When a (0 1 0) slab of Ti6CCl14 [Cmce, No. 64] is calculated with r²SCAN, the adsorption energy of intact H2 (r²SCAN) is -0.17 eV.
When LiCdInS3 [Cm, No. 8] is calculated with HSE06+D3, the computed lowest direct bandgap is 2.06 eV and the density is 4.09 g/cm³.
We ran r²SCAN on a (1 1 2) slab of La6Cu5Sb8 [P2221, No. 17] and found that its E_surf is 0.92 J/m2.
We ran HSE06 on Ac3AlO6 [Cmc21, No. 36] and found that its computed electronic band gap is 5.15 eV.
When HfMoN [P4/nmm, No. 129] is calculated with r²SCAN, the ΔHf is -1.28 eV atom⁻¹.
When ScTiCo2Si2 [P21/c, No. 14] is calculated with r²SCAN, the bulk modulus B is 146 GPa.
We ran r²SCAN on MoB2O6 [P2221, No. 17] and found that its magnetic moment per atom is 0.00 Bohr magnetons per atom.
When a (10-14) slab of Ni3RhTe8 [R-3, No. 148] is calculated with r²SCAN, the E_surf is 0.38 J/m2.
When the (211) surface of chalcopyrite ZnSnAs2 [I-42d] is calculated with r²SCAN+rVV10, the E_surf is 0.83 J/m2.
When a sulfur vacancy in BaThS3 [Cmcm, No. 63] is calculated with the study of a defect in HSE06 (on r²SCAN's structures), the depth of the deepest anion vacancy level from the nearest band edge (HSE06) is 0.32 eV.
When UV2O8 [Pnma] is calculated with r²SCAN, the ΔHf is -2.78 eV atom⁻¹.
We ran r²SCAN+rVV10 on Ba9Ga8C48 [P-6m2] and found that its density is 4.01 g/cm³, its ΔE vs. competing phases is 22 meV/atom, its atomization energy per atom is 6.56 eV atom⁻¹ and its electronic DOS g(EF) is 0.27 per eV per atom.
We ran r²SCAN+rVV10 on Li2SiTeO6 [R3, No. 146] and found that its volume is 9.7 Å³ per atom.
When Ti3MoN5 [Cm, No. 8] is calculated with r²SCAN, the elastic shear modulus is 167 GPa and the Young's modulus E is 409 GPa.
We ran r²SCANh on Ca7PtGa16Se16S16 [P2, No. 3] and found that its computed electronic band gap is 2.64 eV.
When CeHfSi2O8 [I-4m2, No. 119] is calculated with r²SCAN, the elastic shear modulus is 83 GPa and the Young's modulus E is 220 GPa.
We ran r²SCAN on Al5Ge [Cmmm, No. 65] and found that its magnetic moment per atom is 0.00 Bohr magnetons per atom.
When LiRuAl2 [P4/mmm, No. 123] is calculated with PBEsol, the bulk modulus B is 104 GPa.
We ran r²SCAN on a (11-20) slab of Ca6RuPd2 [P-62m, No. 189] and found that its E_surf is 0.62 J/m2.
When LiAsTeO6 [P42nm, No. 102] is calculated with r²SCAN, the elastic shear modulus is 106 GPa and the Young's modulus E is 264 GPa.
When K2Na2TlHg2VSe6S2 [P2, No. 3] is calculated with r²SCAN+rVV10, the volume is 27.4 Å³ per atom.
We ran r²SCAN on La2PtGe [P21/m] and found that its elastic shear modulus is 27 GPa and its Young's modulus E is 72 GPa.
We ran r²SCAN on Hf3Zr7TlC9Sb [P3m1, No. 156] and found that its area-weighted mean surface energy from the Wulff construction is 0.37 J/m2, its relative area of the most exposed facet family in the Wulff construction is 90 %, its Wulff shape flatness is 17.09 and its elongation of the equilibrium morphology is 1.
We ran r²SCAN+rVV10 on Pd19Ga2Te30Br6 [P-1, No. 2] and found that its volume is 25.8 Å³ per atom.